Relaxed structures from a DFT study of interstitial Si at the C core of the basal 90° Shockley partial in SiC (P63mc)

They can include metastable forms and reference structures, such as a clean host or a free molecule. Learned potentials proposed many of the starting structures, and made any amorphous part.

The defect in the dipole's cell (C448Si449), relaxed in r2SCAN:
897
Lattice="19.5304 -20.1947 -1.4829 17.7455 20.1947 1.5496 0 0 12.3107" pbc="T T T"
C 6.987 -2.921 -0.053
Si 5.26 -2.24 -0.06
C 19.083 -17.977 -0.015
Si 20.886 -17.36 -0.01
C 20.978 -15.463 0.01
C 15.683 -15.421 -0.005
Si 17.457 -14.802 0.005
Si 22.774 -14.848 0.017
C 17.497 -12.908 0.021
C 22.814 -12.94 0.035
Si 15.735 -12.271 0.017
Si 21.042 -12.298 0.031
C 10.429 -10.395 0.022
C 15.736 -10.391 0.03
C 21.054 -10.401 0.043
Si 13.964 -9.768 0.027
Si 19.275 -9.766 0.04
C 8.646 -7.925 0.01
C 13.944 -7.89 0.038
Si 10.417 -7.324 0.033
Si 15.703 -7.257 0.046
C 31.795 -5.324 0.033
Si 6.921 -4.808 -0.019
Si 28.172 -4.583 0.038
C 33.704 -2.817 0.005
C 28.161 -2.608 0.004
Si 31.941 -2.152 -0.014
Si 26.391 -12.336 0.05
C 26.4 -10.416 0.055
Si 24.62 -9.764 0.053
C 19.255 -7.869 0.052
C 24.615 -7.845 0.064
C 29.965 -7.836 0.053
Si 21.028 -7.239 0.06
Si 26.396 -7.19 0.066
C 10.408 -5.47 0.05
C 15.66 -5.374 0.06
C 20.977 -5.346 0.077
C 26.381 -5.267 0.079
Si 12.141 -4.791 0.055
Si 17.41 -4.731 0.07
Si 22.745 -4.7 0.088
C 12.094 -2.902 0.079
C 17.315 -2.839 0.086
C 22.635 -2.805 0.116
Si 10.329 -2.312 0.07
Si 15.531 -2.22 0.079
Si 20.814 -2.191 0.104
Si 26.228 -2.079 0.129
C 10.154 -0.423 0.141
C 15.366 -0.331 0.084
C 20.605 -0.306 0.122
Si 13.583 0.29 0.079
Si 18.807 0.323 0.101
Si 24.059 0.37 0.188
C 25.848 -0.222 0.298
C 29.602 -0.195 1.308
C 2.743 -0.338 1.443
Si 4.537 0.234 1.35
Si 31.389 0.388 1.433
Si 6.828 2.678 1.439
Si 18.23 -17.337 1.526
C 18.322 -15.444 1.542
Si 14.829 -14.77 1.536
Si 20.106 -14.821 1.55
Si 7.763 -7.315 1.542
C 7.769 -5.451 1.533
C 4.354 -2.918 1.476
C 30.978 -2.764 1.537
Si 7.787 -2.346 1.53
Si 2.634 -2.232 1.474
Si 34.633 -2.19 1.539
Si 29.195 -2.053 1.504
C 34.834 -0.295 1.503
Si 36.632 0.325 1.52
C 4.937 2.13 1.473
C 31.575 2.278 1.506
Si 33.348 2.884 1.524
Si 28.166 3.03 1.527
C 6.842 4.612 1.51
C 28.18 4.879 1.543
Si 8.641 5.267 1.544
Si 29.948 5.462 1.543
Si 10.428 10.429 1.543
C 15.787 12.305 1.535
C 21.094 12.287 1.544
Si 17.57 12.927 1.535
Si 22.867 12.899 1.544
Si 12.231 12.968 1.531
C 17.616 14.816 1.518
C 22.897 14.774 1.528
Si 19.404 15.442 1.515
Si 14.077 15.48 1.512
C 19.499 17.333 1.487
Si 17.762 17.987 1.485
C 25.492 -12.976 1.58
C 14.855 -12.886 1.553
C 20.149 -12.921 1.566
Si 13.091 -12.258 1.551
Si 18.382 -12.286 1.563
Si 23.714 -12.316 1.576
C 13.086 -10.39 1.563
C 18.39 -10.397 1.575
C 23.728 -10.407 1.588
Si 11.312 -9.782 1.563
Si 16.616 -9.763 1.572
Si 21.945 -9.767 1.585
Si 27.29 -9.763 1.596
C 11.3 -7.916 1.571
C 16.593 -7.874 1.584
C 21.931 -7.862 1.598
C 27.292 -7.833 1.602
Si 13.058 -7.282 1.576
Si 18.359 -7.246 1.593
Si 23.709 -7.221 1.605
Si 29.072 -7.181 1.591
C 13.03 -5.408 1.588
C 18.307 -5.359 1.609
C 23.669 -5.32 1.622
C 29.082 -5.246 1.579
Si 9.528 -4.84 1.572
Si 14.772 -4.751 1.6
Si 20.067 -4.719 1.619
Si 25.446 -4.653 1.628
Si 30.909 -4.665 1.568
C 9.526 -2.972 1.603
C 14.699 -2.861 1.616
C 19.957 -2.825 1.639
Si 12.931 -2.258 1.61
Si 18.156 -2.204 1.631
C 7.816 -0.481 1.593
C 12.795 -0.366 1.617
C 17.967 -0.318 1.643
Si 11.033 0.23 1.598
Si 16.167 0.31 1.639
C 10.607 2.116 1.594
C 15.973 2.204 1.618
C 21.266 2.23 1.632
C 26.432 2.396 1.635
Si 12.387 2.799 1.605
Si 17.732 2.84 1.618
Si 23.001 2.881 1.637
C 12.278 4.689 1.581
C 17.637 4.729 1.598
C 22.933 4.767 1.606
Si 14.057 5.344 1.586
Si 19.399 5.369 1.599
Si 24.673 5.442 1.594
C 8.642 7.198 1.551
C 14.008 7.245 1.57
C 19.35 7.261 1.58
C 24.65 7.313 1.577
C 29.954 7.333 1.56
Si 12.217 7.865 1.562
Si 17.569 7.882 1.574
Si 22.876 7.905 1.579
Si 28.182 7.94 1.562
C 12.208 9.774 1.55
C 17.55 9.77 1.557
C 22.859 9.776 1.566
Si 15.775 10.406 1.551
Si 21.089 10.402 1.56
Si 26.397 10.403 1.567
C 25.357 -2.752 1.665
Si 23.499 -2.16 1.661
C 23.235 -0.28 1.712
Si 21.441 0.338 1.667
Si 26.625 0.55 1.879
Si 28.822 0.555 2.811
Si 6.698 0.179 2.906
C 6.908 -2.981 3.04
Si 5.177 -2.325 3.028
C 5.081 -0.438 2.997
C 32.208 -0.264 2.986
Si 1.967 0.304 3.005
Si 34.003 0.348 3.037
C 7.67 1.992 3.036
C 2.217 2.195 3.015
C 29.004 2.402 3.045
Si 4.042 2.797 3.009
C 4.125 4.697 3.036
Si 5.932 5.295 3.042
C 16.854 17.355 3.033
C 19.081 -17.976 3.067
Si 20.883 -17.356 3.075
C 20.978 -15.461 3.088
C 15.683 -15.421 3.072
Si 17.458 -14.802 3.082
Si 22.773 -14.845 3.095
C 17.497 -12.908 3.098
C 22.815 -12.937 3.112
Si 15.735 -12.271 3.095
Si 21.041 -12.297 3.108
Si 26.389 -12.337 3.126
C 10.428 -10.394 3.097
C 15.736 -10.391 3.107
C 21.054 -10.401 3.12
C 26.399 -10.417 3.131
Si 13.963 -9.767 3.105
Si 19.275 -9.765 3.117
Si 24.619 -9.764 3.13
C 8.646 -7.92 3.085
C 13.943 -7.887 3.115
C 19.255 -7.868 3.13
C 24.615 -7.845 3.141
C 29.965 -7.837 3.13
Si 10.413 -7.31 3.103
Si 15.702 -7.256 3.125
Si 21.027 -7.239 3.138
Si 26.396 -7.19 3.144
C 10.404 -5.444 3.113
C 15.657 -5.373 3.141
C 31.795 -5.324 3.11
Si 6.893 -4.842 3.063
Si 12.155 -4.803 3.13
Si 17.407 -4.73 3.15
Si 28.172 -4.584 3.115
C 33.705 -2.817 3.083
C 28.161 -2.608 3.081
Si 10.381 -2.374 3.14
Si 31.943 -2.152 3.063
Si 8.818 0.038 3.055
C 34.189 2.239 3.061
Si 9.645 2.701 3.115
Si 30.761 2.951 3.051
C 9.541 4.606 3.102
C 14.961 4.712 3.132
C 20.293 4.741 3.143
C 25.552 4.842 3.134
C 30.809 4.825 3.077
Si 11.349 5.293 3.114
Si 16.733 5.356 3.133
Si 22.045 5.388 3.141
Si 27.305 5.48 3.091
C 11.318 7.211 3.1
C 16.683 7.253 3.115
C 22.005 7.274 3.121
C 27.298 7.342 3.099
Si 9.534 7.85 3.09
Si 14.896 7.875 3.109
Si 20.228 7.888 3.116
Si 25.525 7.929 3.112
C 9.537 9.773 3.082
C 14.883 9.771 3.093
C 20.207 9.769 3.1
C 25.513 9.792 3.107
Si 13.104 10.412 3.087
Si 18.435 10.402 3.094
Si 23.74 10.402 3.102
C 13.116 12.322 3.073
C 18.443 12.293 3.077
C 23.738 12.276 3.089
Si 14.907 12.94 3.071
Si 20.218 12.912 3.078
C 14.952 14.835 3.054
C 20.253 14.792 3.061
Si 22.028 15.404 3.057
Si 16.751 15.458 3.053
C 20.977 -5.346 3.155
C 26.381 -5.267 3.156
Si 22.745 -4.7 3.166
C 12.128 -2.926 3.15
C 17.306 -2.837 3.168
C 22.635 -2.805 3.194
Si 15.517 -2.22 3.167
Si 20.814 -2.19 3.183
Si 26.228 -2.079 3.207
C 10.447 -0.494 3.2
C 15.321 -0.333 3.189
C 20.604 -0.305 3.201
Si 13.513 0.28 3.206
Si 18.805 0.323 3.184
C 13.289 2.173 3.162
C 18.63 2.216 3.162
C 23.877 2.262 3.183
Si 15.062 2.822 3.155
Si 20.379 2.854 3.166
Si 25.575 2.979 3.171
Si 24.06 0.37 3.265
C 25.849 -0.222 3.375
C 7.707 -0.49 4.356
C 29.603 -0.195 4.385
Si 31.389 0.388 4.51
Si 18.229 -17.334 4.606
C 23.65 -15.485 4.637
C 18.322 -15.442 4.62
Si 14.829 -14.77 4.613
Si 20.106 -14.818 4.63
C 14.854 -12.886 4.63
C 20.15 -12.919 4.644
Si 13.09 -12.258 4.629
Si 18.382 -12.285 4.64
C 13.085 -10.389 4.64
Si 11.311 -9.781 4.636
Si 16.615 -9.763 4.65
C 11.297 -7.913 4.64
Si 7.763 -7.323 4.621
C 7.767 -5.461 4.607
Si 9.521 -4.841 4.646
Si 30.909 -4.666 4.646
C 4.349 -2.904 4.595
C 30.978 -2.764 4.614
Si 7.769 -2.354 4.558
Si 2.625 -2.233 4.582
Si 34.631 -2.19 4.62
Si 29.195 -2.053 4.581
C 2.748 -0.334 4.584
C 34.83 -0.295 4.587
Si 4.514 0.271 4.599
Si 36.625 0.327 4.612
C 4.899 2.153 4.561
C 31.575 2.278 4.583
Si 6.76 2.745 4.586
Si 33.349 2.884 4.601
Si 28.166 3.03 4.604
C 6.818 4.649 4.586
C 28.18 4.88 4.62
Si 8.628 5.264 4.637
Si 29.948 5.463 4.62
C 8.64 7.196 4.627
C 14.001 7.237 4.647
C 29.954 7.333 4.637
Si 12.21 7.857 4.641
Si 28.181 7.94 4.639
C 12.206 9.769 4.626
C 17.55 9.769 4.635
C 22.858 9.777 4.642
Si 10.427 10.427 4.621
Si 15.774 10.405 4.629
Si 21.087 10.399 4.637
Si 26.398 10.406 4.643
C 15.787 12.304 4.613
C 21.087 12.281 4.622
Si 17.569 12.926 4.613
Si 22.858 12.889 4.625
Si 12.231 12.968 4.609
C 17.614 14.816 4.598
C 22.873 14.758 4.611
Si 19.4 15.44 4.598
Si 14.077 15.48 4.59
C 19.495 17.335 4.581
Si 17.756 17.986 4.573
C 17.92 19.882 4.555
C 25.489 -12.964 4.662
Si 23.712 -12.311 4.656
C 18.389 -10.396 4.653
C 23.726 -10.404 4.666
Si 21.944 -9.765 4.663
Si 27.289 -9.763 4.674
C 16.593 -7.873 4.662
C 21.931 -7.861 4.675
C 27.291 -7.834 4.679
Si 13.056 -7.282 4.655
Si 18.358 -7.246 4.671
Si 23.709 -7.221 4.682
Si 29.072 -7.181 4.668
C 13.024 -5.409 4.673
C 18.306 -5.358 4.687
C 23.67 -5.32 4.699
C 29.082 -5.246 4.656
Si 14.765 -4.749 4.682
Si 20.066 -4.719 4.697
Si 25.447 -4.653 4.706
C 9.515 -2.964 4.664
C 14.678 -2.856 4.704
C 19.955 -2.825 4.718
C 25.357 -2.752 4.742
Si 12.899 -2.259 4.714
Si 18.152 -2.203 4.71
Si 23.5 -2.16 4.738
C 17.96 -0.317 4.722
Si 16.156 0.31 4.725
Si 21.444 0.339 4.744
C 10.54 2.085 4.7
C 15.971 2.203 4.699
C 21.268 2.231 4.71
C 26.432 2.396 4.712
Si 12.35 2.772 4.694
Si 17.731 2.84 4.697
Si 23.002 2.881 4.715
C 12.257 4.668 4.662
C 17.636 4.728 4.676
C 22.934 4.767 4.683
Si 14.043 5.333 4.665
Si 19.398 5.369 4.677
Si 24.673 5.442 4.671
C 19.349 7.26 4.658
C 24.65 7.313 4.654
Si 17.568 7.88 4.652
Si 22.876 7.905 4.656
C 12.672 -0.374 4.793
C 23.237 -0.28 4.789
Si 10.827 0.199 4.876
Si 26.626 0.55 4.956
Si 28.822 0.555 5.888
Si 7.255 0.226 5.964
C 19.079 -17.971 6.148
C 15.683 -15.42 6.15
Si 6.906 -4.843 6.141
C 6.954 -2.978 6.111
Si 5.257 -2.266 6.118
Si 31.941 -2.152 6.142
C 5.435 -0.366 6.087
C 32.204 -0.263 6.065
Si 1.964 0.313 6.12
Si 33.998 0.349 6.118
C 7.645 2.101 6.105
C 2.209 2.204 6.104
C 34.188 2.24 6.14
C 29.004 2.402 6.123
Si 4.029 2.815 6.113
Si 30.761 2.951 6.128
Si 5.925 5.315 6.134
C 13.116 12.321 6.15
Si 14.906 12.939 6.149
C 14.951 14.834 6.133
C 20.252 14.794 6.145
Si 16.75 15.458 6.135
C 16.851 17.355 6.118
Si 20.882 -17.348 6.162
C 20.976 -15.455 6.17
Si 17.457 -14.8 6.16
Si 22.773 -14.84 6.182
C 17.497 -12.906 6.176
C 22.815 -12.934 6.193
Si 15.735 -12.271 6.172
Si 21.042 -12.295 6.187
Si 26.389 -12.334 6.209
C 10.429 -10.395 6.173
C 15.735 -10.391 6.185
C 21.054 -10.399 6.198
C 26.398 -10.414 6.211
Si 13.963 -9.768 6.182
Si 19.274 -9.765 6.195
Si 24.619 -9.763 6.209
C 8.644 -7.928 6.162
C 13.942 -7.889 6.193
C 19.255 -7.868 6.208
C 24.615 -7.844 6.219
C 29.965 -7.836 6.208
Si 10.412 -7.32 6.176
Si 15.701 -7.255 6.202
Si 21.027 -7.239 6.216
Si 26.396 -7.19 6.221
C 10.397 -5.461 6.183
C 15.654 -5.372 6.219
C 20.977 -5.346 6.233
C 26.381 -5.267 6.234
C 31.794 -5.324 6.188
Si 12.135 -4.799 6.21
Si 17.405 -4.729 6.228
Si 22.746 -4.7 6.243
Si 28.172 -4.584 6.192
C 12.075 -2.913 6.235
C 17.301 -2.836 6.246
C 33.703 -2.817 6.163
C 28.161 -2.608 6.158
Si 15.51 -2.217 6.247
C 13.28 2.171 6.24
C 18.634 2.216 6.238
Si 9.54 2.667 6.209
Si 15.054 2.821 6.231
Si 20.381 2.855 6.243
Si 25.576 2.979 6.249
C 9.531 4.604 6.184
C 14.957 4.711 6.208
C 20.294 4.741 6.22
C 25.553 4.842 6.211
C 30.809 4.825 6.154
Si 11.329 5.286 6.196
Si 16.73 5.356 6.21
Si 22.045 5.389 6.218
Si 27.305 5.48 6.169
C 11.315 7.209 6.179
C 16.681 7.252 6.192
C 22.005 7.274 6.197
C 27.299 7.342 6.176
Si 9.533 7.851 6.168
Si 14.893 7.871 6.185
Si 20.228 7.887 6.194
Si 25.525 7.929 6.189
C 9.536 9.774 6.159
C 14.881 9.769 6.169
C 20.207 9.768 6.178
C 25.514 9.791 6.183
Si 13.103 10.411 6.163
Si 18.435 10.402 6.172
Si 23.739 10.399 6.18
C 18.443 12.293 6.156
C 23.736 12.272 6.166
Si 20.217 12.911 6.158
Si 22.026 15.403 6.152
C 22.636 -2.805 6.271
Si 10.299 -2.376 6.261
Si 20.815 -2.19 6.259
Si 26.229 -2.079 6.284
C 15.309 -0.33 6.271
C 20.607 -0.305 6.276
Si 13.49 0.279 6.309
Si 18.81 0.324 6.257
Si 24.062 0.37 6.342
C 23.878 2.263 6.26
C 9.894 -0.548 6.501
C 25.851 -0.222 6.452
C 8.247 -0.544 7.279
C 29.6 -0.195 7.462
Si 7.865 -2.376 7.613
C 2.844 -0.327 7.638
Si 4.661 0.282 7.641
Si 31.386 0.389 7.588
C 4.912 2.175 7.646
C 17.919 19.884 7.647
Si 18.226 -17.331 7.684
C 23.656 -15.487 7.721
C 18.32 -15.44 7.698
Si 14.829 -14.77 7.691
Si 20.104 -14.816 7.709
C 25.492 -12.967 7.747
C 14.855 -12.886 7.708
C 20.149 -12.917 7.723
Si 13.091 -12.259 7.706
Si 18.382 -12.284 7.718
Si 23.714 -12.312 7.737
C 13.086 -10.39 7.718
C 18.389 -10.396 7.73
C 23.727 -10.405 7.744
Si 11.311 -9.784 7.714
Si 16.615 -9.763 7.727
Si 21.944 -9.766 7.741
C 11.296 -7.918 7.717
C 16.592 -7.873 7.739
Si 7.76 -7.333 7.699
Si 13.054 -7.284 7.731
Si 18.358 -7.246 7.748
Si 29.072 -7.181 7.746
C 7.768 -5.477 7.686
C 13.02 -5.41 7.745
C 29.082 -5.245 7.734
Si 9.532 -4.893 7.738
Si 30.908 -4.666 7.724
C 4.386 -2.887 7.658
C 30.977 -2.764 7.692
Si 2.659 -2.224 7.655
Si 34.629 -2.189 7.699
Si 29.194 -2.053 7.659
C 34.826 -0.294 7.665
Si 36.619 0.331 7.693
C 31.574 2.279 7.661
Si 6.759 2.766 7.65
Si 33.347 2.886 7.679
Si 28.166 3.03 7.682
C 6.818 4.668 7.674
C 12.254 4.67 7.738
C 28.18 4.879 7.697
Si 8.63 5.274 7.713
Si 14.04 5.332 7.741
Si 24.673 5.442 7.749
Si 29.948 5.462 7.697
C 8.64 7.205 7.706
C 14.001 7.238 7.725
C 19.35 7.261 7.735
C 24.65 7.313 7.732
C 29.954 7.333 7.714
Si 12.211 7.859 7.716
Si 17.568 7.881 7.729
Si 22.876 7.903 7.733
Si 28.182 7.939 7.716
C 12.206 9.771 7.703
C 17.55 9.77 7.713
C 22.858 9.775 7.72
Si 10.427 10.428 7.698
Si 15.775 10.405 7.706
Si 21.087 10.399 7.715
Si 26.397 10.401 7.721
C 15.787 12.305 7.69
C 21.09 12.282 7.699
Si 17.569 12.926 7.692
Si 22.861 12.888 7.703
Si 12.231 12.968 7.686
C 17.614 14.816 7.678
C 22.884 14.759 7.69
Si 19.4 15.441 7.683
Si 14.076 15.48 7.668
C 19.493 17.334 7.673
Si 17.754 17.987 7.66
Si 27.289 -9.762 7.753
C 21.931 -7.861 7.753
C 27.291 -7.832 7.757
Si 23.709 -7.22 7.76
C 18.306 -5.358 7.763
C 23.67 -5.32 7.777
Si 14.759 -4.748 7.758
Si 20.066 -4.719 7.774
Si 25.447 -4.653 7.783
C 9.547 -3.063 7.78
C 14.666 -2.854 7.777
C 19.957 -2.825 7.794
C 25.358 -2.752 7.819
Si 12.879 -2.255 7.786
Si 18.155 -2.203 7.785
Si 23.501 -2.16 7.815
C 12.609 -0.371 7.848
C 17.971 -0.316 7.793
Si 16.171 0.312 7.79
Si 21.446 0.339 7.82
C 10.53 2.084 7.766
C 15.977 2.205 7.769
C 21.269 2.231 7.787
C 26.432 2.396 7.79
Si 12.332 2.769 7.764
Si 17.734 2.842 7.771
Si 23.002 2.882 7.792
C 17.637 4.73 7.752
C 22.934 4.767 7.761
Si 19.399 5.37 7.753
C 23.239 -0.28 7.866
Si 10.713 0.184 7.963
Si 26.625 0.55 8.035
Si 7.482 0.21 8.984
Si 28.821 0.555 8.967
C 5.594 -0.368 9.116
C 32.201 -0.263 9.142
C 19.08 -17.972 9.22
Si 20.884 -17.351 9.23
C 20.976 -15.456 9.246
C 15.682 -15.42 9.228
Si 17.456 -14.8 9.238
C 8.644 -7.931 9.243
Si 6.922 -4.834 9.216
C 6.996 -2.959 9.175
C 33.7 -2.817 9.24
C 28.161 -2.608 9.236
Si 5.301 -2.257 9.18
Si 31.939 -2.152 9.219
Si 2.003 0.313 9.169
Si 33.993 0.35 9.194
C 7.702 2.098 9.154
C 2.221 2.207 9.178
C 34.185 2.241 9.218
C 29.004 2.402 9.201
Si 4.051 2.807 9.196
Si 30.761 2.951 9.206
C 30.809 4.825 9.232
Si 5.935 5.305 9.223
Si 27.305 5.479 9.247
Si 9.535 7.856 9.245
C 9.536 9.777 9.238
C 14.882 9.771 9.246
Si 13.104 10.413 9.239
Si 18.437 10.403 9.249
C 13.116 12.323 9.227
C 18.446 12.296 9.233
C 23.735 12.266 9.243
Si 14.907 12.94 9.226
Si 20.222 12.915 9.235
C 14.951 14.834 9.211
C 20.264 14.799 9.221
Si 22.042 15.417 9.225
Si 16.749 15.458 9.213
C 16.848 17.354 9.197
Si 22.774 -14.843 9.258
C 17.496 -12.906 9.254
C 22.815 -12.936 9.271
Si 15.735 -12.271 9.25
Si 21.042 -12.296 9.266
Si 26.392 -12.333 9.288
C 10.43 -10.395 9.253
C 15.735 -10.391 9.263
C 21.054 -10.4 9.276
C 26.399 -10.413 9.29
Si 13.962 -9.767 9.26
Si 19.275 -9.765 9.273
Si 24.62 -9.763 9.287
C 13.941 -7.888 9.271
C 19.255 -7.869 9.285
C 24.615 -7.844 9.297
C 29.965 -7.835 9.286
Si 10.416 -7.334 9.261
Si 15.7 -7.255 9.279
Si 21.028 -7.239 9.293
Si 26.396 -7.189 9.299
C 10.409 -5.485 9.276
C 15.654 -5.372 9.293
C 20.978 -5.347 9.31
C 26.381 -5.267 9.312
C 31.794 -5.324 9.266
Si 12.143 -4.808 9.29
Si 17.406 -4.73 9.303
Si 22.746 -4.7 9.321
Si 28.172 -4.583 9.27
C 12.1 -2.929 9.318
C 17.304 -2.837 9.319
C 22.637 -2.805 9.348
Si 10.334 -2.401 9.344
Si 15.514 -2.218 9.314
Si 20.817 -2.19 9.335
C 15.33 -0.33 9.32
Si 13.521 0.285 9.331
Si 18.816 0.324 9.331
C 13.297 2.179 9.297
C 18.635 2.217 9.314
C 23.877 2.262 9.338
Si 9.577 2.693 9.271
Si 15.063 2.827 9.299
Si 20.381 2.855 9.32
Si 25.576 2.979 9.327
C 9.545 4.624 9.26
C 14.963 4.716 9.282
C 20.294 4.742 9.297
C 25.553 4.842 9.289
Si 11.339 5.298 9.27
Si 16.734 5.359 9.285
Si 22.046 5.389 9.295
C 11.319 7.218 9.257
C 16.684 7.255 9.269
C 22.005 7.274 9.275
C 27.299 7.342 9.254
Si 14.896 7.875 9.261
Si 20.229 7.888 9.272
Si 25.525 7.927 9.267
C 20.208 9.769 9.256
C 25.514 9.789 9.261
Si 23.738 10.395 9.257
Si 26.228 -2.079 9.362
C 20.611 -0.305 9.352
Si 24.06 0.37 9.421
C 25.849 -0.222 9.531
C 9.965 -0.571 9.601
C 8.416 -0.546 10.35
C 29.6 -0.195 10.541
C 4.396 -2.897 10.708
Si 7.885 -2.354 10.695
Si 2.674 -2.219 10.712
Si 29.194 -2.053 10.737
C 2.864 -0.328 10.671
C 34.828 -0.294 10.735
Si 4.743 0.252 10.712
Si 31.386 0.389 10.667
C 4.956 2.155 10.721
C 31.573 2.279 10.739
Si 6.826 2.692 10.73
Si 14.075 15.48 10.746
C 19.504 17.337 10.737
Si 17.765 17.99 10.729
C 17.94 19.886 10.706
Si 18.228 -17.335 10.759
C 18.32 -15.442 10.776
Si 14.829 -14.77 10.769
Si 20.104 -14.819 10.785
C 25.494 -12.977 10.821
C 14.855 -12.886 10.786
C 20.149 -12.919 10.8
Si 13.091 -12.259 10.784
Si 18.382 -12.285 10.796
Si 23.716 -12.316 10.813
C 13.087 -10.391 10.796
C 18.389 -10.396 10.808
C 23.728 -10.407 10.822
Si 11.312 -9.785 10.796
Si 16.615 -9.763 10.805
Si 21.945 -9.767 10.819
Si 27.29 -9.761 10.83
C 11.3 -7.92 10.804
C 16.592 -7.874 10.816
C 21.931 -7.862 10.831
C 27.292 -7.832 10.835
Si 7.761 -7.326 10.778
Si 13.055 -7.283 10.812
Si 18.358 -7.247 10.825
Si 23.709 -7.221 10.838
Si 29.072 -7.18 10.824
C 7.771 -5.468 10.767
C 13.025 -5.409 10.829
C 18.308 -5.359 10.839
C 29.082 -5.245 10.812
Si 9.538 -4.889 10.82
Si 14.766 -4.75 10.836
Si 30.908 -4.665 10.802
C 30.977 -2.763 10.77
Si 34.631 -2.189 10.772
Si 36.623 0.329 10.753
C 10.597 2.114 10.813
C 15.979 2.206 10.843
Si 12.37 2.796 10.825
Si 17.735 2.843 10.847
Si 33.346 2.885 10.757
Si 28.166 3.03 10.76
C 6.843 4.629 10.759
C 12.276 4.69 10.812
C 17.639 4.731 10.829
C 22.934 4.767 10.839
C 28.18 4.879 10.775
Si 8.642 5.277 10.787
Si 14.053 5.344 10.816
Si 19.4 5.37 10.831
Si 24.673 5.442 10.827
Si 29.948 5.462 10.775
C 8.643 7.208 10.784
C 14.008 7.246 10.802
C 19.351 7.261 10.813
C 24.65 7.313 10.81
C 29.955 7.333 10.793
Si 12.217 7.867 10.792
Si 17.57 7.883 10.806
Si 22.876 7.903 10.812
Si 28.182 7.939 10.794
C 12.208 9.776 10.78
C 17.551 9.771 10.79
C 22.858 9.774 10.799
Si 10.428 10.43 10.776
Si 15.775 10.407 10.783
Si 21.089 10.401 10.793
Si 26.397 10.399 10.8
C 15.788 12.306 10.768
C 21.094 12.284 10.777
Si 17.572 12.927 10.769
Si 22.866 12.893 10.778
Si 12.231 12.968 10.764
C 17.618 14.817 10.754
C 22.897 14.765 10.762
Si 19.406 15.445 10.756
C 23.669 -5.32 10.855
Si 20.067 -4.72 10.85
Si 25.447 -4.653 10.861
C 9.558 -3.065 10.859
C 14.687 -2.859 10.854
C 19.959 -2.826 10.87
C 25.357 -2.752 10.897
Si 12.911 -2.255 10.854
Si 18.159 -2.204 10.858
Si 23.5 -2.16 10.893
C 12.739 -0.365 10.873
C 17.977 -0.317 10.864
C 23.236 -0.28 10.945
Si 10.937 0.217 10.936
Si 16.182 0.312 10.853
Si 21.443 0.338 10.899
C 21.267 2.231 10.865
C 26.432 2.396 10.868
Si 23.001 2.881 10.87
Si 26.625 0.55 11.113
Si 28.821 0.555 12.046
C 5.406 -0.434 12.227
C 32.206 -0.264 12.219
Si 8.287 0.182 12.208
Si 1.985 0.303 12.202
C 7.856 2.071 12.249
C 2.224 2.198 12.244
Si 4.058 2.795 12.246
Si 34 0.348 12.269
C 34.187 2.24 12.295
C 29.004 2.402 12.279
Si 9.655 2.742 12.331
Si 30.761 2.951 12.284
C 9.579 4.649 12.333
C 4.129 4.698 12.275
C 30.809 4.825 12.31
Si 5.94 5.29 12.286
Si 11.36 5.316 12.344
Si 27.305 5.48 12.325
C 11.328 7.228 12.334
C 16.685 7.256 12.347
C 27.299 7.342 12.332
Si 9.538 7.854 12.323
Si 14.899 7.878 12.339
Si 20.229 7.888 12.35
Si 25.525 7.928 12.346
C 9.537 9.776 12.316
C 14.883 9.773 12.325
C 20.208 9.77 12.334
C 25.513 9.789 12.341
Si 13.104 10.414 12.318
Si 18.437 10.404 12.327
Si 23.739 10.398 12.335
C 13.116 12.323 12.305
C 18.447 12.296 12.311
C 23.737 12.27 12.321
Si 14.907 12.94 12.304
Si 20.224 12.916 12.312
C 14.951 14.834 12.287
C 20.266 14.798 12.295
Si 22.046 15.42 12.291
Si 16.75 15.458 12.287
C 16.849 17.354 12.266
C 13.306 2.182 12.376
C 18.631 2.216 12.393
C 23.876 2.262 12.416
Si 15.071 2.83 12.379
Si 20.379 2.854 12.398
Si 25.575 2.979 12.405
C 14.968 4.72 12.361
C 20.293 4.741 12.375
C 25.552 4.842 12.367
Si 16.737 5.36 12.364
Si 22.045 5.388 12.374
C 22.005 7.274 12.354
C 17.928 19.883 13.765
